Computed values

When v_Rh[0] (site 1 of 2) in Rh2Pt in Pnma, No. 62 (24-atom cell, Rh-rich) is calculated with DFT-PBEsol, the E_f is 1.56 eV.

We ran MACE-MPA-0 (machine-learned potential) on v_Ga[0] in In2GaN3 in C2221, No. 20 (24-atom cell, from the pure elements) and found that its E_f is 6.48 eV.